When CaMnO2 in Pmmn is calculated with r2SCAN+U, the magnetic moment is 0.00 μB/atom.

We ran r2SCANh on Be2H6Mg in F222 and found that its magnetic moment is 0.00 μB/atom.

When O2Rb2Rh in C2/m is calculated with r²SCAN (remark: the magnetic order is undecided), the magnetic moment is 0.00 μB/atom.

When CoFe3Li2O8 in P-1 is calculated with r2SCAN+U, the magnetic moment is 0.36 μB/atom.

When Bi2Mn2S5 in R-3m is calculated with HSE06, the magnetic moment is 0.00 μB/atom.

We ran r2SCANh on CdGe2Na2S6 in Cc and found that its magnetic moment is 0.00 μB/atom.

When B4CrY in Cmmm is calculated with r²SCAN, the magnetic moment is 0.00 μB/atom.

When BiKO6Ti2 in Pmma is calculated with PBEsol, the magnetic moment is 0.00 μB/atom.

We ran PBE on V5C3As2 in R-3m and found that its magnetic moment is 0.00 μB/atom.

We ran r2SCAN+rVV10 on BaIN3Zr2 in P4/nmm and found that its magnetic moment is 0.00 μB/atom.

We ran r²SCAN on Li2MnGeO4 in Pmn21 and found that its magnetic moment is 0.00 μB/atom.

We ran PBE on IrMn2Rh2 in I4/mmm and found that its magnetic moment is 0.00 μB/atom.

We ran r²SCAN on LaNiBi in F-43m and found that its magnetic moment is 0.00 μB/atom.

We ran r²SCAN on CoIO6Sr in P312 and found that its magnetic moment is 0.00 μB/atom.

When CaHgPb in P63mc is calculated with r²SCAN, the magnetic moment is 0.00 μB/atom.

When OsSn2 in Fm-3m is calculated with PBE, the magnetic moment is 0.00 μB/atom.